compound	case	method	remark	initial-state O 1s binding-energy shift (relative to its element's mean in the defect-free film) [eV]	initial-state O 1s binding-energy shift (relative to the same atom without the defect) [eV]
amorphous InGaZnO4 (cooled at 3 K/ps)	O atom (bonded to 1 In and 2 Ga; to 2 In and 2 Ga without the defect; 3.25 Å from the defect) at an O vacancy (charge +2; the missing O was bonded to 1 In, 1 Ga and 2 Zn; nearest metals Zn at 1.8 Å, Zn at 1.8 Å, Ga at 2.7 Å, In at 3.0 Å and Zn at 3.0 Å)	r2SCAN meta-GGA	not checked against measurements; a learned potential made the glass; includes a lasting rearrangement of the glass; without the cell's charged background, about 0.2 eV higher per unit of positive charge; with the core hole its sign may differ	0.21	-0.11